DFT results

- LaZnAsN in R3m: DFT (r2SCAN) electronic density of states near the Fermi level (within about 0.2 eV) 0.811 states/eV per atom, ⟨v<sub>F</sub>⟩ 2.660 10⁵ m/s, intraband plasma frequency ω<sub>p</sub> (isotropic average) 3.259 eV, intraband plasma energy for polarisation parallel to the basal plane 3.547 eV, free-carrier plasma energy in the c direction 2.590 eV, orientation-averaged ρλ product 17.39 10⁻¹⁶ Ω m²
- TiTa<sub>3</sub>C<sub>2</sub> in P3m1, trigonal: DFT (LDA) electronic density of states near the Fermi level (within about 0.2 eV) 0.598 states/eV per atom